Formula  Space group  Case  Method  Remark  Energy of formation [eV/atom]
PbZrCa<sub>2</sub>O<sub>6</sub>  P4/mmm, No. 123  -  MACE-MPA-0 (machine-learned potential)  -  -2.41
VMo<sub>2</sub>S<sub>4</sub>Se<sub>2</sub>  -  two-dimensional crystal  RPBE  -  -0.78
ZnN<sub>2</sub>H<sub>4</sub>Te  P2<sub>1</sub>, No. 4  -  PBEsol  -  -0.26
NbMoS<sub>4</sub>  P-6m2, No. 187  -  PBE+D3(BJ)  -  -1.09
Co<sub>2</sub>BiTiO<sub>6</sub>  R3, No. 146  -  PBEsol  -  -1.62
ordered SbCl<sub>0.5</sub>Br<sub>2.5</sub>  Amm2, No. 38  -  PBE+D3(BJ)  -  -0.81
PtTiS<sub>2</sub>Se<sub>2</sub>  P3m1, No. 156  -  MACE-MPA-0 (machine-learned potential)  doubtful: it includes the strain energy of another functional's geometry  -0.74
Rb<sub>2</sub>FCl  P4/mmm, No. 123  -  LDA  -  -2.37
InAlN2  Pmc21  -  PBEsol  -  -0.70
Cu<sub>7</sub>InO<sub>4</sub>  C2/m, No. 12  -  PBE+D4  doubtful: it includes the strain energy of another functional's geometry  -0.33
LiNiP  P4/nmm  -  PBE  -  -0.62
PtCoGeSi  Pm, No. 6  -  r2SCAN  -  -0.41
NiCo<sub>6</sub>Fe<sub>2</sub>Si<sub>3</sub>  I4/mmm, No. 139  -  MACE-MPA-0 (machine-learned potential)  -  -0.34
Mg<sub>2</sub>GeZn<sub>2</sub>O<sub>5</sub>  R3m, No. 160  -  PW91  -  -1.78
Zr4CN  P2/c  -  PBE  -  -0.95
YGaIn<sub>4</sub>N<sub>6</sub>  Cm, No. 8  -  PBEsol  -  -0.37